Within sX-LDA, the (11-20) surface of AcTlSe2 [R-3m] (4.5 Å film) is found to have a calculated direct gap E_g,dir of 2.463 eV.
Within DFT-r2SCAN, Ca2Rh [I4/mcm] is found to have a V/N of 26 Å³ per atom.